First-principles data

formula	space group	case	functional	remark	result
Ge5Si3	Pm	+1.2% biaxial strain in the (001) plane	Tersoff (force field)	without LO-TO splitting	top zone-centre optical mode 437 cm^-1
Mn3FeNi2	P4/mmm	-1.5% biaxial strain in the (110) plane	DFT-PBEsol	-	lowest zone-center optical phonon frequency (negative if imaginary) 144.7 cm^-1
K2TlAsCl6	R3	-	SevenNet-l3i5 (machine-learned potential)	-	enthalpy of formation -1.31 eV atom⁻¹
gamma'-MoC	P63/mmc	at 4 GPa	hybrid DFT (HSE06)	-	lowest zone-center optical phonon frequency (negative if imaginary) 158.7 cm^-1
HgMg3Se4	P-43m	-	DD-r2SCANH+SOC	-	calculated Eg^dir 2.731 eV
Na2MgHfTe4	P2/m	-	SCAN+rVV10	doubtful: it includes the strain energy of another functional's geometry	enthalpy of formation -0.97 eV atom⁻¹
InAl2PAs2	P3m1	+1% uniaxial strain along [0001]	GFN1-xTB (tight binding)	-	mean atomic volume 23.2 A^3/atom
BaSrCuAs2	Cmc21	+1.5% shear strain between [001] and [010]	DFT-PBEsol	-	density of states N(E) averaged over approximately EF ± 0.2 eV 0.613 states/eV per atom; strain energy 0.360 meV per atom; shear stress σs 0.292 GPa
monoclinic aluminum niobate	C2/m	-1% biaxial strain in the (001) plane	DFT (r2SCAN)	without LO-TO splitting	top zone-centre optical mode 937 cm^-1
Ti3Os	Immm	-	SCAN+rVV10	-	mean atomic volume 15.5 A^3/atom
RbCl2	I4/mmm	-	r2SCAN+D3(BJ)-ATM+SOC	-	mean atomic volume 34.0 A^3/atom
HfNbSi2O7	C2	on the lattice of HfVSi2O7	DFT-PBEsol	-	calculated electronic band gap 0.00 eV